formula  case  method  remark  principal ¹⁷O hyperfine value (smallest in size) [MHz]  principal ¹⁷O hyperfine value (middle in size) [MHz]  principal ¹⁷O hyperfine value (largest in size) [MHz]  core-polarization part of the isotropic ¹⁷O hyperfine coupling [MHz]
ferroelectric orthorhombic HfO₂  oxygen–hafnium divacancy (V_O–V_Hf), charge -3, spin 1/2, on the O site with 3 Hf at a mean 2.10 Å, about C1 symmetry, nucleus: O with 4 Hf at 2.11 to 2.30 Å, 2.22 Å from the atom with the most spin  HSE06  the electron may be partly the host's own  -16.5  -16.8  -33.0  3.39